Calculated properties

| crystal | case | method | remark | activation energy (Ea) relative to the adsorbed reactant state [eV] | reverse activation energy relative to the separately adsorbed products [eV] | TS energy shift, covered minus clean surface, gas-referenced [eV] |
|---|---|---|---|---|---|---|
| loss of one H atom from adsorbed HCOOH to the Ru(0001) surface, leaving COOH* and H*, at a CO precoverage of 5.9 per nm² | 1.02 nm² of surface per periodic cell | optB88-vdW//rev-vdW-DF2 | the same calculation in rev-vdW-DF2 missed its lab check on clean surfaces' barriers; the barrier may be too high, as the path starts above the reactants' lowest state | 0.52 | 1.06 | 0.11 |